Computed values

We ran DFT (LDA) on Cd-doped m-HfO2 (P21/c), 3.12 cat% Cd, with 1.56% compensating O vacancies (fully relaxed, single Hf31CdO63 SQS) (remark: not checked against measurements) and found that its total energy difference with respect to the polar Pca2_1 polymorph is -47.3 meV per formula unit.